Computed values

Ga3O8ScZn2 (#166) by TASK => electron effective mass 0.32 electron masses
AlAuMg2Te4 (#121) by r2SCAN meta-GGA => electron effective mass 0.15 electron masses